DFT results

Compound, Case, Theory, Remark, Result
the reaction N2O* → NO* + N* on Rh(111) precovered with 9.9 CO per nm², 1.01 nm² cell, harmonic transition-state theory on r2SCAN+rVV10//rev-vdW-DF2, "the same calculation in rev-vdW-DF2 missed its lab check on clean surfaces' barriers; the barrier may be too high, as the path starts above the reactants' lowest state; the barrier may be too low, as DFT didn't follow the whole path; an earlier saddle may be higher; the slab's lower magnetic state isn't used", "base-10 logarithm of the forward reaction rate constant in s⁻¹ at 200 °C 3.6; base-10 logarithm of the forward reaction rate constant in s⁻¹ at 300 °C 5.1; base-10 logarithm of the forward reaction rate constant in s⁻¹ at 400 °C 6.1; log10(k_rev/s⁻¹) at 300 °C, per site at unit coverages -1.4; log10 of the reactive uptake coefficient at 300 °C, excluding site blocking by the layer -4.3"
breakdown of CH₃OH* into CH₃* and OH* on an Ru(101̄5) surface carrying a preadsorbed O layer of 8.9 atoms per nm², lateral cell area: 1.35 nm², harmonic transition-state theory on r2SCAN+rVV10//rev-vdW-DF2, the same calculation in rev-vdW-DF2 missed its lab check on clean surfaces' barriers; the search may have missed a lower arrangement of the layer, "base-10 logarithm of the forward reaction rate constant in s⁻¹ at 200 °C -6.6; base-10 logarithm of the forward reaction rate constant in s⁻¹ at 300 °C -3.1; base-10 logarithm of the forward reaction rate constant in s⁻¹ at 400 °C -0.6; log10 of the reactive uptake coefficient at 300 °C, excluding site blocking by the layer -9.0"